DFT results

Within r²SCAN, an O atom (bonded to 3 In and 1 Zn; 3.87 Å from the defect) at interstitial H (charge -1; as H on metal; nearest metals Zn at 1.7 Å, In at 1.8 Å, Zn at 2.8 Å, In at 2.8 Å and Ga at 2.9 Å) in amorphous InGaZnO4 (remark: not checked against measurements; a learned potential made the glass; usually not the lowest form at this charge; without the cell's charged background, about 0.2 eV higher per unit of positive charge; with the core hole its sign may differ) is found to have an initial-state O 1s binding-energy shift (relative to its element's mean in the defect-free film) of -0.23 eV and an initial-state O 1s binding-energy shift (relative to the same atom without the defect) of 0.09 eV.